Simulation summary

WS2 (space group P42/mnm, #136) / PBE / DOS within ~0.2 eV of EF 0.530 states/eV per atom
TaVF (space group Cm, #8), +2% (001) biaxial strain / LDA / DOS within ~0.2 eV of EF 0.610 states/eV per atom / Fermi-surface average of vF 3.391 10⁵ m/s / E_strained − E_unstrained 7.904 meV/atom / mean biaxial stress (tension positive) 4.958 GPa
Ga4NPAs2 (space group R3m, #160) / r2SCAN+D4 / DOS within ~0.2 eV of EF 0.053 states/eV per atom
Pt3In (space group Pm-3m), on the lattice of Ag3In / LDA / DOS within ~0.2 eV of EF 0.884 states/eV per atom / Fermi-surface average of vF 3.494 10⁵ m/s